Computed values

HSE06 on r²SCAN+rVV10 geometries gives a WSe2 monolayer covered by a parallel-oriented MoSe2 monolayer in AbA BcB registry (stacking order: bottom → top, anions: uppercase, in-plane lattices: strained to match) (remark: not checked against measurements) a valence band maximum relative to the vacuum above (at Γ) of -5.525 eV, a share of the valence band maximum on layer 1 from the bottom of 58 %, a share of the valence band maximum on layer 2 from the bottom of 42 %, a conduction band minimum relative to the vacuum above (at K) of -3.813 eV, a share of the conduction band minimum on layer 1 from the bottom of 0.00 % and a share of the conduction band minimum on layer 2 from the bottom of 100 %.

HSE06 on r²SCAN+rVV10 geometries predicts that a 5-layer stack of WS2 in AbA BcB CbC AcA CaC stacking (sites lettered from the bottom, anions in capitals) (remark: not checked against measurements) has a valence band maximum relative to the vacuum above (at Γ) of -5.495 eV, a share of the valence band maximum on layer 1 from the bottom of 6 %, a share of the valence band maximum on layer 2 from the bottom of 30 %, a share of the valence band maximum on layer 3 from the bottom of 40 %, a share of the valence band maximum on layer 4 from the bottom of 21 % and a share of the valence band maximum on layer 5 from the bottom of 4 %.

LDA predicts that a 5-layer stack of MoS2 in AbA CaC BcB AbA BaB stacking (anion positions in capital letters, lowest atomic plane first) (remark: not checked against measurements) has a valence band maximum relative to the vacuum above of -5.287 eV and a conduction band minimum relative to the vacuum above of -4.558 eV.

r²SCAN+rVV10 gives AbC AcB-stacked antiparallel bilayer HfS2 (P = 1 GPa along the layer normal, ABC notation starting at the bottom, uppercase for anion sites) (remark: not checked against measurements) a valence band maximum relative to the vacuum above (at Γ) of -6.676 eV, a share of the valence band maximum on layer 1 from the bottom of 65 %, a share of the valence band maximum on layer 2 from the bottom of 35 %, a conduction band minimum relative to the vacuum above (at M) of -5.115 eV, a share of the conduction band minimum on layer 1 from the bottom of 24 % and a share of the conduction band minimum on layer 2 from the bottom of 76 %.

LDA gives a monolayer of GeS isostructural with SnS (with +1% biaxial strain applied, after relaxing an initially polar structure) (remark: not checked against measurements) a valence band maximum relative to the vacuum above of -4.840 eV and a conduction band minimum relative to the vacuum above of -3.514 eV.

rev-vdW-DF2 with spin-orbit coupling predicts that a bilayer of H-WSTe (S-W-Te from the bottom) on MoSe2 in AbA CbC stacking (sites lettered from the bottom, anions in capitals, strained to a common lattice) (remark: not checked against measurements) has a valence band maximum relative to the vacuum above (at Γ) of -3.880 eV, a share of the valence band maximum on layer 1 from the bottom of 51 %, a share of the valence band maximum on layer 2 from the bottom of 49 %, a conduction band minimum relative to the vacuum above (at 0.56 of the way from Γ to K) of -3.348 eV, a share of the conduction band minimum on layer 1 from the bottom of 6 % and a share of the conduction band minimum on layer 2 from the bottom of 94 %.

rev-vdW-DF2 predicts that AbC AcB-stacked antiparallel bilayer PtS2 (under -4% biaxial strain, stacking listed bottom to top, anions in uppercase) (remark: not checked against measurements) has a valence band maximum relative to the vacuum above of -6.010 eV and a conduction band minimum relative to the vacuum above of -4.891 eV.

rev-vdW-DF2 gives a 5-layer stack of BN in Ab Bc Cb Ac Cb stacking (anion positions in capital letters, lowest atomic plane first) (remark: not checked against measurements) a valence band maximum relative to the vacuum above of -5.905 eV and a conduction band minimum relative to the vacuum above of -1.799 eV.

HSE06 on r²SCAN+rVV10 geometries gives an untwisted (0°) bilayer of PtS2 atop GaS with the bottom-to-top stacking sequence AbbA BcA (stacking order: bottom → top, anions: uppercase, in-plane lattices: strained to match) (remark: not checked against measurements) a valence band maximum relative to the vacuum above (at 0.23 of the way from Γ to K) of -6.619 eV, a share of the valence band maximum on layer 1 from the bottom of 54 %, a share of the valence band maximum on layer 2 from the bottom of 46 %, a conduction band minimum relative to the vacuum above (at 0.46 of the way from Γ to M) of -4.380 eV, a share of the conduction band minimum on layer 1 from the bottom of 3 % and a share of the conduction band minimum on layer 2 from the bottom of 97 %.

r²SCAN+rVV10 predicts that a bilayer of α-In2Se3-type In2S3 (fourfold side down) in AbBcA CbBaC stacking (sites lettered from the bottom, anions in capitals) (remark: not checked against measurements; rough, as the gap is nearly or fully closed; a layer's own planes slip at some shifts, so it may keep its form only by symmetry) has a valence band maximum relative to the vacuum above (at 0.25 of the way from Γ to M) of -7.409 eV, a share of the valence band maximum on layer 1 from the bottom of 0.00 %, a share of the valence band maximum on layer 2 from the bottom of 100 %, a conduction band minimum relative to the vacuum above (at Γ) of -7.298 eV, a share of the conduction band minimum on layer 1 from the bottom of 96 % and a share of the conduction band minimum on layer 2 from the bottom of 4 %.

rev-vdW-DF2 predicts that monolayer MoSe2 on a polar monolayer of α-In2Se3-type Ga2Se3 (2×2 on √3×√3 cells, rotated by 30°, the polar layer strained to fit, the polar layer's dipole away from MoSe2, which lies on its sixfold side) (remark: not checked against measurements) has a valence band maximum relative to the vacuum above of -5.544 eV and a conduction band minimum relative to the vacuum above of -5.086 eV.

r²SCAN+rVV10 predicts that a bilayer of α-In2Se3-type Ga2Se3 (fourfold side down) in AbBcA BaAcB stacking (anion positions in capital letters, lowest atomic plane first) (remark: not checked against measurements) has a valence band maximum relative to the vacuum above (at 0.32 of the way from Γ to M) of -6.369 eV, a share of the valence band maximum on layer 1 from the bottom of 0.00 %, a share of the valence band maximum on layer 2 from the bottom of 100 %, a conduction band minimum relative to the vacuum above (at M) of -6.078 eV, a share of the conduction band minimum on layer 1 from the bottom of 97 % and a share of the conduction band minimum on layer 2 from the bottom of 3 %.